Simulation summary

DFT-PBEsol gives rhombohedral TlBiSe2 in R-3m a softest optical mode frequency at q = 0 (negative if unstable) of 46.50 cm^-1.
PET-OMat-S (machine-learned potential) gives trigonal GaAlSb2 in P3m1 (under biaxial strain of -4.5% in the (11-20) plane, other dimensions fixed) a softest optical mode frequency at q = 0 (negative if unstable) of 28.20 cm^-1.